Crystal	Space group	Functional	Total magnetic moment per atom [μB/atom]
FeMgNi2Sb2	I-42d, no. 122	r2SCAN	0.7
AgBr5I4	C2, no. 5	r²SCAN+rVV10	0.0
Al2CoZr4	Cmmm, no. 65	r2SCAN	0.2
BNV3	Cmcm, no. 63	r2SCAN	0.0